crystal; space group; system; theory; result
SrAgAs; P63/mmc; -; r2SCAN+rVV10; energy of formation -0.92 eV per atom
delafossite CoCuO2(11-20) surface; R-3m; against: water; band alignment (HSE06, as a correction to r2SCAN); "margin for making hydrogen at pH 7 by HSE06 0.80 eV; margin for making oxygen at pH 7 by HSE06 0.42 eV; limiting margin for splitting neutral water by HSE06 0.42 eV"
Li2SiF6 (lithium hexafluorosilicate); P312; -; r²SCAN; electronic permittivity by r2SCAN 1.90
Ba2N3NaZr; P4/nmm; no spin; r²SCAN; energy of formation -0.91 eV per atom